Q: What does r²SCAN give for LuTa3O9 (P21/m)?
A: The hole effective mass along b is 1.4 m0, the hole effective mass at 6 degrees from the crystallographic c direction is 3.6 m0 and the hole effective mass m_h* at 6° from the (100) normal is 7.8 m0.

Q: What does r²SCAN give for monoclinic La1 O12 P2 S1 Ta1 (Cc, No. 9)?
A: The E_coh (SOC) is 5.81 eV/atom.

Task: estimate the r²SCAN+U result for LiRaFeF6 (P312).
Answer: 3d orbital population per Fe atom (occupied states) 5.5, occupied Fe 3d band center relative to the valence band maximum -4.93 eV, 2p orbital population per F atom (occupied states) 5.8 and occupied F 2p band center relative to the valence band maximum -1.99 eV

Q: What does r²SCAN give for tetragonal B2 C1 Ni2 Y1 (I4/mmm, No. 139)?
A: The G-modulus is 81.6 GPa, the elastic modulus is 215 GPa, the transverse contraction ratio is 0.32, the ρ is 6.18 g/cc, the modulus of hydrostatic compression is 194 GPa and the universal elastic anisotropy index is 0.38.
Experiment gives it a bulk modulus of 200 GPa (298 K, compression under pressure).